DFT-r2SCAN gives the (100) surface of Li2BeSiO4 (I-4) a specific surface energy of 1.5 J/m^2.
r²SCAN+U predicts that the (11-20) surface of delafossite AgCoO2 (R-3m) (no spin) has a specific surface energy of 1.7 J/m^2.
DFT-r2SCAN predicts that ordered CuGa0.5Al0.5O2(1 0 -1) surface (C2/m, monoclinic) has a specific surface energy of 1.0 J/m^2.
DFT-r2SCAN gives MoB2O6(1 0 0) surface (C2, monoclinic) a specific surface energy of 1.1 J/m^2.
DFT-r2SCAN predicts that Be2As2O7(1 0 1) surface (Pmn21, orthorhombic) has a specific surface energy of 0.6 J/m^2.
DFT-r2SCAN gives Ti2Fe7Al2Si(0 0 1) surface (Immm, orthorhombic) a specific surface energy of 2.3 J/m^2.
DFT-r2SCAN gives Cs2PbGe(11-20) surface (R3, rhombohedral) (remark: may be polar) a specific surface energy of 0.2 J/m^2.
DFT-r2SCAN predicts that the (021) surface of Cs2Rb8Cr11Te16 (Cm) has a specific surface energy of 0.2 J/m^2.
DFT-r2SCAN gives HgGaAlGeP4(1 0 0) surface (P21, monoclinic) a specific surface energy of 0.6 J/m^2.
r²SCAN+rVV10 predicts that the (11-1) surface of KTlGa2Te3 (C2/m) has a specific surface energy of 0.3 J/m^2.
DFT-r2SCAN predicts that the (11-20) surface of Mg2Cd2SeS3 (R3m) has a specific surface energy of 0.5 J/m^2.
r²SCAN+rVV10 predicts that the (100) surface of Cs4Cd2GeSiTe8 (Cc) has a specific surface energy of 0.3 J/m^2.